Computed values

According to PBEsol on rescaled r2SCAN geometries, an extra N atom in amorphous TiSi (mean over cells, without zero-point energy) (remark: not checked against measurements; a site's energy may be too low, if the glass itself settled; for H in metallic glasses such barriers are mostly above the measured ones; a learned potential made the glass) has a diffusion barrier of 2.30 eV.